Calculations on Ho4OsZn3 (Im-3m) (compare: mixture) with RPBE (remark: 4f levels left out) yield a V$_{0}$ (RPBE) of 22.01 Å³ per atom and a RPBE enthalpy of formation ΔH$_{f}$ at 0 K of -0.310 eV per atom.
With r2SCAN, we obtain for Ir$_{4}$ZrCaSi$_{4}$ (P4/mmm, no. 123) a magnetization M of 0.00 μB per atom.